First-principles data

When the nitrogen–lanthanum complex (N_O–La_Zr) in m-ZrO2 (in its lowest form at each charge) is calculated with HSE06 (remark: not checked against measurements), the formation energy relative to the unstrained crystal at -1.5% hydrostatic volume strain, defect charge 0 is 257 meV, the formation energy relative to the unstrained crystal at +1.5% hydrostatic volume strain, defect charge 0 is -295 meV, the strain-induced shift in formation energy under +2% in-plane biaxial strain on (001), charge state q = 0 is -492 meV, the ΔE^f (q = 0, σ ∥ [100], ε = -1%) is 30 meV and the ΔE^f (q = 0, σ ∥ [100], ε = +1%) is -47 meV.

We ran HSE06 on the silicon–nitrogen complex (Si_Hf–N_O) in zircon-type HfSiO4 (in its lowest form at each charge) (remark: the supercell may bias an open shell's anisotropy; not checked against measurements) and found that its formation energy relative to the unstrained crystal at -1.5% hydrostatic volume strain, defect charge 0 is -234 meV, its strain-induced shift in formation energy under -2% in-plane biaxial strain on (001), charge state q = 0 is -898 meV and its formation enthalpy change of the defect in charge state 0 with uniaxial loading along [100] to -1% strain, preferred orientation is -231 meV.

We ran HSE06 on the vacancy–lanthanum complex (Va_O–La_Hf) in HfO2 (Pca21) (in its lowest form at each charge) (remark: the supercell may bias an open shell's anisotropy; not checked against measurements) and found that its formation energy relative to the unstrained crystal at -1.5% hydrostatic volume strain, defect charge 0 is 181 meV, its formation energy relative to the unstrained crystal at +1.5% hydrostatic volume strain, defect charge 0 is -183 meV, its strain-induced shift in formation energy under -2% in-plane biaxial strain on (001), charge state q = 0 is 274 meV, its strain-induced shift in formation energy under +2% in-plane biaxial strain on (001), charge state q = 0 is -310 meV, its ΔE^f (q = 0, σ ∥ [100], ε = -1%) is 50 meV and its ΔE^f (q = 0, σ ∥ [100], ε = +1%) is -52 meV.

We ran HSE06 on Co on Zn's site in zinc-blende ZnS (F-43m) (in its lowest form at each charge) (remark: not checked against measurements) and found that its formation energy relative to the unstrained crystal at -1.5% hydrostatic volume strain, defect charge 0 is -7 meV, its formation energy relative to the unstrained crystal at +1.5% hydrostatic volume strain, defect charge 0 is 6 meV, its formation energy relative to the unstrained crystal at -2% biaxial strain in the (001) plane, most stable orientation, defect charge 0 is -8 meV, its formation energy relative to the unstrained crystal at +2% biaxial strain in the (001) plane, most stable orientation, defect charge 0 is 6 meV, its formation enthalpy change of the defect in charge state 0 with uniaxial loading along [110] to -1% strain, preferred orientation is -2 meV and its formation enthalpy change of the defect in charge state 0 with uniaxial loading along [110] to +1% strain, preferred orientation is 2 meV.